Mg-Nb-Zn-In compound MgNbZnIn (No. 47)
functional: r2SCAN meta-GGA
second-order elastic constant C$_{44}$: 67.3 GPa
second-order elastic constant C$_{55}$: 74.0 GPa
second-order elastic constant C$_{66}$: 84.0 GPa

KNaCdSnS$_{4}$ (No. 82)
functional: r2SCAN+rVV10
second-order elastic constant C$_{16}$: 0.4 GPa

Sc-Ir-Pd-Sn compound Sc$_{3}$IrPd$_{2}$Sn$_{3}$ (No. 189)
functional: r2SCAN meta-GGA
second-order elastic constant C$_{11}$: 210 GPa
second-order elastic constant C$_{12}$: 95.2 GPa
second-order elastic constant C$_{13}$: 95.6 GPa
second-order elastic constant C$_{33}$: 130 GPa
second-order elastic constant C$_{44}$: 61.1 GPa

magnesium nickel silicide (Mg$_{2}$NiSi$_{2}$) (No. 12)
functional: r2SCAN meta-GGA
second-order elastic constant C$_{11}$: 159 GPa
second-order elastic constant C$_{12}$: 45.4 GPa
second-order elastic constant C$_{13}$: 83.2 GPa
second-order elastic constant C$_{22}$: 191 GPa
second-order elastic constant C$_{23}$: 55.6 GPa
second-order elastic constant C$_{33}$: 148 GPa

strontium palladium phosphide (Sr$_{2}$PdP$_{2}$) (No. 12)
functional: r2SCAN meta-GGA
second-order elastic constant C$_{44}$: 36.2 GPa
second-order elastic constant C$_{55}$: 48.2 GPa
second-order elastic constant C$_{66}$: 28.5 GPa
second-order elastic constant C$_{15}$: -11.7 GPa
second-order elastic constant C$_{25}$: 2.8 GPa
second-order elastic constant C$_{35}$: -6.4 GPa

Sn$_{2}$TeSe$_{6}$ (No. 12)
functional: r2SCAN+rVV10
second-order elastic constant C$_{11}$: 38.2 GPa
second-order elastic constant C$_{12}$: 21.6 GPa
second-order elastic constant C$_{13}$: 27.4 GPa
second-order elastic constant C$_{22}$: 102 GPa
second-order elastic constant C$_{23}$: 18.0 GPa
second-order elastic constant C$_{33}$: 52.6 GPa

Zn(OH)F (No. 62)
functional: r2SCAN meta-GGA
second-order elastic constant C$_{11}$: 152 GPa
second-order elastic constant C$_{12}$: 72.8 GPa
second-order elastic constant C$_{13}$: 54.3 GPa
second-order elastic constant C$_{22}$: 169 GPa
second-order elastic constant C$_{23}$: 43.3 GPa
second-order elastic constant C$_{33}$: 94.4 GPa

zirconium carbide (Zr$_{32}$C$_{31}$) (No. 221)
functional: r2SCAN meta-GGA
second-order elastic constant C$_{11}$: 463 GPa
second-order elastic constant C$_{12}$: 104 GPa
second-order elastic constant C$_{44}$: 162 GPa

Mg-Pd-Bi compound MgPd$_{14}$Bi (No. 123)
functional: r2SCAN meta-GGA
second-order elastic constant C$_{11}$: 236 GPa
second-order elastic constant C$_{12}$: 104 GPa
second-order elastic constant C$_{13}$: 153 GPa
second-order elastic constant C$_{33}$: 186 GPa
second-order elastic constant C$_{44}$: 68.4 GPa
second-order elastic constant C$_{66}$: 21.4 GPa

YNiZn2 (Cmcm)
functional: r2SCAN meta-GGA
second-order elastic constant C$_{44}$: 38.1 GPa
second-order elastic constant C$_{55}$: 74.3 GPa
second-order elastic constant C$_{66}$: 32.8 GPa

C$_{22}$H$_{20}$N$_{2}$O$_{3}$ (No. 1)
functional: r2SCAN+rVV10
second-order elastic constant C$_{11}$: 14.0 GPa
second-order elastic constant C$_{12}$: 10.6 GPa
second-order elastic constant C$_{13}$: 9.6 GPa
second-order elastic constant C$_{22}$: 20.6 GPa
second-order elastic constant C$_{23}$: 9.6 GPa
second-order elastic constant C$_{33}$: 17.3 GPa

PdSbAs (No. 198)
functional: r2SCAN meta-GGA
second-order elastic constant C$_{11}$: 203 GPa
second-order elastic constant C$_{12}$: 59.9 GPa
second-order elastic constant C$_{44}$: 35.3 GPa

Mn4InGaC2 (P-6m2)
functional: r2SCAN meta-GGA
second-order elastic constant C$_{11}$: 263 GPa
second-order elastic constant C$_{12}$: 75.7 GPa
second-order elastic constant C$_{13}$: 96.5 GPa
second-order elastic constant C$_{33}$: 259 GPa
second-order elastic constant C$_{44}$: 87.9 GPa

vanadium oxide (V$_{9}$O$_{17}$) (No. 2)
functional: r2SCAN+U
second-order elastic constant C$_{45}$: -2.0 GPa
second-order elastic constant C$_{46}$: 13.5 GPa
second-order elastic constant C$_{56}$: -21.2 GPa

Sr-Rh-Zn compound Sr$_{3}$Rh$_{4}$Zn$_{2}$ (No. 12)
functional: r2SCAN meta-GGA
second-order elastic constant C$_{11}$: 102 GPa
second-order elastic constant C$_{12}$: 35.0 GPa
second-order elastic constant C$_{13}$: 51.5 GPa
second-order elastic constant C$_{22}$: 153 GPa
second-order elastic constant C$_{23}$: 67.9 GPa
second-order elastic constant C$_{33}$: 125 GPa

C$_{12}$H$_{8}$Ag$_{3}$N$_{3}$O$_{7}$ (No. 2)
functional: r2SCAN+rVV10
second-order elastic constant C$_{11}$: 24.5 GPa
second-order elastic constant C$_{12}$: 17.0 GPa
second-order elastic constant C$_{13}$: 15.3 GPa
second-order elastic constant C$_{22}$: 28.4 GPa
second-order elastic constant C$_{23}$: 17.3 GPa
second-order elastic constant C$_{33}$: 162 GPa

Sr$_{2}$Ge$_{3}$Si (No. 69)
functional: r2SCAN meta-GGA
remark: elastically unstable
second-order elastic constant C$_{44}$: -14.0 GPa
second-order elastic constant C$_{55}$: 36.3 GPa
second-order elastic constant C$_{66}$: 16.5 GPa

Cr-Pd-Pt compound CrPd$_{4}$Pt$_{3}$ (No. 71)
functional: r2SCAN meta-GGA
second-order elastic constant C$_{11}$: 265 GPa
second-order elastic constant C$_{12}$: 180 GPa
second-order elastic constant C$_{13}$: 185 GPa
second-order elastic constant C$_{22}$: 270 GPa
second-order elastic constant C$_{23}$: 169 GPa
second-order elastic constant C$_{33}$: 266 GPa

C$_{9}$H$_{6}$S$_{2}$ (No. 2)
functional: r2SCAN+rVV10
second-order elastic constant C$_{11}$: 17.9 GPa
second-order elastic constant C$_{12}$: 6.8 GPa
second-order elastic constant C$_{13}$: 5.4 GPa
second-order elastic constant C$_{22}$: 32.2 GPa
second-order elastic constant C$_{23}$: 8.0 GPa
second-order elastic constant C$_{33}$: 26.4 GPa

Sr2Pd2Au (Immm)
functional: r2SCAN meta-GGA
second-order elastic constant C$_{44}$: 18.8 GPa
second-order elastic constant C$_{55}$: 16.1 GPa
second-order elastic constant C$_{66}$: 37.9 GPa

KEuPSe$_{4}$ (No. 11)
functional: r2SCAN+rVV10
second-order elastic constant C$_{46}$: -2.2 GPa

strontium palladium phosphide (SrPdP$_{6}$) (No. 12)
functional: r2SCAN meta-GGA
second-order elastic constant C$_{11}$: 45.1 GPa
second-order elastic constant C$_{12}$: 41.8 GPa
second-order elastic constant C$_{13}$: 31.8 GPa
second-order elastic constant C$_{22}$: 119 GPa
second-order elastic constant C$_{23}$: 58.8 GPa
second-order elastic constant C$_{33}$: 99.5 GPa

Ag$_{2}$HgGeTe$_{3}$Se (No. 8)
functional: r2SCAN+rVV10
second-order elastic constant C$_{46}$: -0.3 GPa

C$_{5}$H$_{11}$IN$_{2}$OS (No. 2)
functional: r2SCAN+rVV10
second-order elastic constant C$_{45}$: -0.7 GPa
second-order elastic constant C$_{46}$: 2.0 GPa
second-order elastic constant C$_{56}$: 0.6 GPa

iron scandium vanadium oxide (FeSc$_{2}$VO$_{6}$) (No. 1)
functional: r2SCAN+U
second-order elastic constant C$_{24}$: 1.8 GPa
second-order elastic constant C$_{25}$: 4.0 GPa
second-order elastic constant C$_{26}$: -5.8 GPa
second-order elastic constant C$_{34}$: -6.7 GPa
second-order elastic constant C$_{35}$: 8.7 GPa
second-order elastic constant C$_{36}$: -5.0 GPa

(C$_{6}$H$_{4}$O$_{2}$)(C$_{6}$I$_{2}$F$_{4}$) (No. 2)
functional: r2SCAN+rVV10
second-order elastic constant C$_{11}$: 21.3 GPa
second-order elastic constant C$_{12}$: 8.9 GPa
second-order elastic constant C$_{13}$: 12.6 GPa
second-order elastic constant C$_{22}$: 15.1 GPa
second-order elastic constant C$_{23}$: 10.2 GPa
second-order elastic constant C$_{33}$: 20.6 GPa

CuTi(PO4)2 (P21/m)
functional: r2SCAN meta-GGA
second-order elastic constant C$_{11}$: 93.0 GPa
second-order elastic constant C$_{12}$: -13.2 GPa
second-order elastic constant C$_{13}$: 30.2 GPa
second-order elastic constant C$_{22}$: 153 GPa
second-order elastic constant C$_{23}$: -21.4 GPa
second-order elastic constant C$_{33}$: 126 GPa

Y-Mg compound Y$_{3}$Mg$_{5}$ (No. 65)
functional: r2SCAN meta-GGA
second-order elastic constant C$_{11}$: 56.5 GPa
second-order elastic constant C$_{12}$: 34.2 GPa
second-order elastic constant C$_{13}$: 36.1 GPa
second-order elastic constant C$_{22}$: 90.3 GPa
second-order elastic constant C$_{23}$: 4.7 GPa
second-order elastic constant C$_{33}$: 85.6 GPa

strontium calcium nickel silicide (SrCaNi$_{4}$Si$_{2}$) (No. 187)
functional: r2SCAN meta-GGA
second-order elastic constant C$_{11}$: 208 GPa
second-order elastic constant C$_{12}$: 80.6 GPa
second-order elastic constant C$_{13}$: 31.3 GPa
second-order elastic constant C$_{33}$: 128 GPa
second-order elastic constant C$_{44}$: 19.5 GPa

ZrSeS (P3m1)
functional: r2SCAN+rVV10
second-order elastic constant C$_{11}$: 129 GPa
second-order elastic constant C$_{12}$: 26.8 GPa
second-order elastic constant C$_{13}$: 8.9 GPa
second-order elastic constant C$_{33}$: 37.0 GPa
second-order elastic constant C$_{44}$: 10.4 GPa
second-order elastic constant C$_{14}$: -3.1 GPa

Ba-Ir compound Ba$_{2}$Ir$_{3}$ (No. 64)
functional: r2SCAN meta-GGA
second-order elastic constant C$_{44}$: 26.0 GPa
second-order elastic constant C$_{55}$: 35.2 GPa
second-order elastic constant C$_{66}$: 22.0 GPa

Zr2Ir3Al9 (Cmcm)
functional: r2SCAN meta-GGA
second-order elastic constant C$_{44}$: 110 GPa
second-order elastic constant C$_{55}$: 108 GPa
second-order elastic constant C$_{66}$: 105 GPa